According to r2SCAN+SOC, the (100) surface of WMo in C2/m (13.3 Å film) has a work function of 4.7 eV.